{"compound": "TaZrC2", "space_group": "P-3m1", "method": "PBEsol", "heat of formation [eV atom⁻¹]": -0.81}
{"compound": "CdPb4S5", "space_group": "I4/mmm", "system": "-1% uniaxial strain along [100]", "method": "HSE06", "calculated smallest direct gap [eV]": 1.307, "total energy per atom referenced to zero strain [meV atom⁻¹]": 0.576, "uniaxial stress (tension positive) [GPa]": -0.649}
{"compound": "MnNa2S2", "space_group": "Ibam", "method": "r2SCAN", "remark": "not the ground state", "incompressibility [GPa]": 33}
{"compound": "SnAgAu2", "space_group": "R3m", "method": "SevenNet-0 (machine-learned potential)", "elastic stiffness c11 [GPa]": 69.05, "elastic stiffness c12 [GPa]": 71.41, "elastic stiffness c13 [GPa]": 53.35, "elastic stiffness c33 [GPa]": 79.64, "elastic stiffness c44 [GPa]": -11.57}
{"compound": "PtV", "space_group": "Pm-3m", "method": "WC", "remark": "doubtful", "real part of the complex refractive index at 589 nm": 1.531}
{"compound": "In2Au3", "space_group": "R-3m", "method": "LDA", "heat of formation [eV atom⁻¹]": -0.11}
{"compound": "Zn2BeMgTe4", "space_group": "P3m1", "method": "PBEsol", "remark": "without LO-TO splitting", "highest optical phonon frequency at Γ [1/cm]": 459}
{"compound": "ScZr4TiPb4", "space_group": "P4/m", "method": "HSE06", "N(E) within ~0.2 eV of EF [states/eV per atom]": 0.653, "arithmetic mean of the Voigt and Reuss shear moduli [GPa]": 52.83, "Young's modulus E in the Hill approximation [GPa]": 134.9, "elastic stiffness c11 [GPa]": 162.0, "elastic stiffness c12 [GPa]": 73.83, "elastic stiffness c13 [GPa]": 71.44}
{"compound": "Co5Rh", "space_group": "C2/m", "method": "SevenNet-l3i5 (machine-learned potential)", "volume per atom [Å^3/atom]": 11.4}
{"compound": "Mg2Y2Rh4SnSi3", "space_group": "P-1", "system": "P-1 order with 42% unlike pairs", "method": "r2SCAN", "N(E) within ~0.4 eV of EF [states/eV per atom]": 0.421, "total energy with respect to the Cm-ordered phase [meV atom⁻¹]": -5.572}
{"compound": "NiPt4Fe4", "space_group": "I4/mmm", "system": "pressure: 16 GPa", "method": "PBEsol", "ΔV/V0 [%]": -5.990}
{"compound": "AlGa6N2As5", "space_group": "Cm", "system": "-3.6% [010] uniaxial strain, lateral dimensions fixed", "method": "PBEsol", "total energy per atom referenced to zero strain [meV atom⁻¹]": 12.73, "uniaxial stress (tension positive) [GPa]": -6.184}
{"compound": "Zn3Ta", "space_group": "I4/mmm", "method": "PBEsol", "elastic stiffness c33 [GPa]": 175.0, "elastic stiffness c44 [GPa]": 61.50, "polycrystalline Poisson's ratio ν (Hill average)": 0.319, "isotropic aggregate VP [km/s]": 4.504, "vt (polycrystal) [km/s]": 2.321, "θD from elastic constants [K]": 316.1}
{"compound": "AgTi2", "space_group": "I4/mmm", "system": "-1.5% uniaxial deformation along [001]", "method": "PBEsol", "N(E) within ~0.2 eV of EF [states/eV per atom]": 0.646, "⟨vF⟩ [10⁵ m/s]": 3.424}
{"compound": "Ti3SnC2Se2", "space_group": "P3m1", "system": "pressure: 4 GPa", "method": "SevenNet-0 (machine-learned potential)", "volume per atom [Å^3/atom]": 14.8}
{"compound": "C2H6Cl2STe", "space_group": "P21", "method": "HSE06+D3", "average Te-site bond length (3 nearest neighbors) [angstrom]": 2.550}
{"compound": "krypton (Kr)", "space_group": "P63/mmc", "system": "pressure: 4 GPa", "method": "LDA", "orientationally averaged effective hole mass (harmonic average) [m_e]": 1.047}
{"compound": "Ti2WS2Se4", "space_group": "P3m1", "method": "r2SCAN+D3(BJ)", "volume per atom [Å^3/atom]": 21.2}
{"compound": "ilmenite-type zinc metagermanate", "system": "[0001], [1-100] shear strain component = +0.75%", "method": "SevenNet-0+D3(BJ) (machine-learned potential)", "total energy per atom referenced to zero strain [meV atom⁻¹]": 0.035, "shear stress [GPa]": 0.146}
{"compound": "Cs2HAuBr6", "space_group": "I4/mmm", "method": "HSE06", "calculated smallest direct gap [eV]": 2.322}
{"compound": "Bi2NiPdLa2", "space_group": "P-6m2", "method": "TM", "heat of formation [eV atom⁻¹]": -0.76}
{"compound": "Mg4PdZn2", "space_group": "R-3m", "system": "on the lattice of Mg4PdAu2", "method": "PBEsol", "calculated VBM–CBM gap [eV]": 0.00}
{"compound": "BiSb3SeTe5", "system": "nanosheet, uniaxial ΔL/L0 = +4% along the in-plane direction orthogonal to a shortest lattice vector", "method": "r2SCAN", "remark": "doubtful", "CBM depth below vacuum [eV]": 4.46}
{"compound": "InScSr2Te4", "space_group": "P2/m", "method": "PBEsol", "heat of formation [eV atom⁻¹]": -1.19}
{"compound": "AgZnGaS3", "space_group": "Cm", "system": "+1% biaxial strain in the (001) plane", "method": "r2SCAN", "electron effective mass m* [m_e]": 0.19}
{"compound": "Au5Si", "space_group": "C2/m", "method": "r2SCAN", "density [g cm⁻³]": 15.77, "unit-cell parameter a [angstrom]": 9.773, "c-axis length [angstrom]": 5.923, "conventional unit cell angle β [°]": 118.0, "average Au-site bond length (12 nearest neighbors) [angstrom]": 3.013}
{"compound": "ramsdellite titania", "space_group": "Pnma", "system": "-1.5% uniaxial deformation along [010]", "method": "HSE06", "electron effective mass m* [m_e]": 2.31, "experiment": "unstrained TiO2 (anatase, I41/amd): electron mass = 1 m_e (smallest effective mass, slightly oxygen-deficient)"}
{"compound": "rock salt rubidium fluoride", "system": "+2% [001] uniaxial strain, lateral dimensions fixed", "method": "GW (G0W0 from PBE)", "calculated smallest direct gap [eV]": 9.084, "experiment": "unstrained RbF (NaCl structure, Fm-3m): band gap = 10.3 eV"}
{"compound": "Ga2Pt2ScIn", "space_group": "P-3m1", "method": "r2SCAN", "volume per atom [Å^3/atom]": 17.4}
{"compound": "Ga2Nb5TiC2", "space_group": "Amm2", "method": "HSE06", "volume per atom [Å^3/atom]": 14.6}
{"compound": "InNi7O12", "space_group": "Im-3", "method": "PBEsol+DMFT", "highest long-lived on-site d-electron moment in the paramagnetic (PM) phase [Bohr magnetons]": 1.117, "maximum short-time (τ = 0) d-shell moment [Bohr magnetons]": 1.436}
{"compound": "Ge2MgSSe2", "space_group": "P-3m1", "method": "PBEsol", "electron effective mass m* [m_e]": 0.15}